{"formula": "orthorhombic AgCuNiSn", "sg": "Pmm2, #25", "case": "In_Sn (site 2 of 2), x_In = 25%", "xc": "LDA", "DOS within ~0.4 eV of EF [states/eV per atom]": 0.440}
{"formula": "tetragonal ZrVSi", "sg": "P4/nmm, #129", "case": "neutral v_V, supercell of 24 atoms", "xc": "PBE", "DOS within ~0.4 eV of EF [states/eV per atom]": 0.692}
{"formula": "rhombohedral Si₂GeSn", "sg": "R3m, #160", "case": "neutral Ge_Sn, supercell of 52 atoms", "xc": "LDA", "DOS within ~0.4 eV of EF [states/eV per atom]": 0.091}
{"formula": "fcc copper", "xc": "WC", "DOS within ~0.4 eV of EF [states/eV per atom]": 0.315, "orientationally averaged unscreened plasma frequency [eV]": 9.034, "orientationally averaged ρλ figure of merit [10⁻¹⁶ Ω m²]": 6.789, "observed": "plasma energy = 8.88 eV (Drude fit to measured dielectric function)"}
{"formula": "1T-titanium disulfide", "case": "neutral Tiᵢ, supercell of 27 atoms", "xc": "GFN1-xTB (tight binding)", "remark": "doubtful: it relaxed to a cell whose proportions differ from the given one's by over 8%", "DOS within ~0.4 eV of EF [states/eV per atom]": 0.933}
{"formula": "NbSiAs", "sg": "P4/nmm", "case": "Ge substituting for Si, 1 in 8", "xc": "PBE", "DOS within ~0.4 eV of EF [states/eV per atom]": 0.254}
{"formula": "Hf2S3Te", "sg": "P3m1", "case": "neutral Te vacancy, 24-atom cell", "xc": "PBE", "DOS within ~0.4 eV of EF [states/eV per atom]": 0.333}
{"formula": "orthorhombic SnBi₂S₃", "sg": "Immm, #71", "xc": "SCAN", "DOS within ~0.4 eV of EF [states/eV per atom]": 0.422}
{"formula": "RuIr3Si8", "sg": "Cmmm", "xc": "LAK", "DOS within ~0.4 eV of EF [states/eV per atom]": 0.394}
{"formula": "orthorhombic W₂GeSiO₈", "sg": "Cmmm, #65", "xc": "PBE", "DOS within ~0.4 eV of EF [states/eV per atom]": 0.119}
{"formula": "CaZn5", "sg": "P6/mmm", "xc": "vdW-DF-cx", "remark": "doubtful", "DOS within ~0.4 eV of EF [states/eV per atom]": 0.324}
{"formula": "monoclinic Pd₃PtGe₂Si₂", "sg": "Pm, #6", "xc": "rSCAN", "DOS within ~0.4 eV of EF [states/eV per atom]": 0.248}
{"formula": "H-phase Ti₂AlN", "case": "In_Al, 1 of 8 replaced", "xc": "r2SCAN", "DOS within ~0.4 eV of EF [states/eV per atom]": 0.432}